{"formula": "Bi₂SO₆(001) surface", "sg": "C2/c", "case": "15.6 Å thick layer", "xc": "r2SCAN", "conduction band minimum below the vacuum level [eV]": 2.3}
{"formula": "ordered Hf₀.₈Zr₀.₂S₀.₂Se₁.₈", "sg": "P3m1", "case": "neutral antisite Zr on the Hf sublattice (site 4 of 4), 45-atom supercell, referenced to the pure elements", "xc": "r2SCAN+D3(BJ)-ATM", "formation enthalpy [eV]": -0.1}
{"formula": "Ta₅Pt(110) surface", "sg": "C2/m", "case": "6.3 Å thick layer", "xc": "r2SCAN+SOC", "remark": "doubtful: it includes the strain energy of another functional's geometry", "surface energy per unit area [J/m²]": 3.0}
{"formula": "Zr2MoB6", "sg": "P6/mmm", "xc": "SG4", "density of electronic states g(E) within roughly 0.2 eV on either side of the Fermi level [states/eV per atom]": 0.415}